We ran WC on intermetallic AgCuIn [No. 107] (ε_biax = -1.5% in the (100) plane) and found that its volume is 16.7 Å3/atom.